Simulation summary

DFT-PBEsol gives AlNiCoTi (Pmmm) a volume of 12.2 Å³ per atom. PET-MAD-S 1.6 (machine-learned potential) gives AuRb2H (R-3m) a shear modulus (Hill average) of 7.76 GPa, a Young's modulus (Hill average) of 19.02 GPa, an elastic constant C11 of 19.11 GPa, an elastic constant C12 of 5.52 GPa, an elastic constant C13 of 8.34 GPa and an elastic constant C33 of 22.90 GPa.